First-principles data

According to r2SCAN meta-GGA, the (10-12) surface of PrNiHgH2 [P63/mmc] (another cut, no spin) has a workfunction of 3.47 eV.
According to GGA-PBE, Rh6PbP4 [P-6m2] has a ΔE$_f$ of -0.58 eV/atom.